DFT results

4H-silicon carbide, Cu substituting for C, 4H phase, Cu displaced from the quasi-cubic C site on relaxation, +3 charge state, 1×10²⁰ defects per cm³, without phonon-electron scattering / PBEsol (partly with r2SCAN force constants) + T-matrix and Boltzmann transport (remark: the same calculation in r2SCAN missed its lab check on dopants that give free carriers; the defect's scattering is probably a little low; from a small supercell, whose images affect the defect strongly) / average inverse relaxation time for phonon-defect scattering at 2 THz (force-constant change ΔK only): 0.74 ns⁻¹ / average inverse relaxation time for phonon-defect scattering at 3 THz (force-constant change ΔK only): 5.4 ns⁻¹ / average inverse relaxation time for phonon-defect scattering at 4 THz (force-constant change ΔK only): 66 ns⁻¹ / average inverse relaxation time for phonon-defect scattering at 6 THz (force-constant change ΔK only): 130 ns⁻¹ / average inverse relaxation time for phonon-defect scattering at 8 THz (force-constant change ΔK only): 140 ns⁻¹ / average inverse relaxation time for phonon-defect scattering at 12 THz (force-constant change ΔK only): 180 ns⁻¹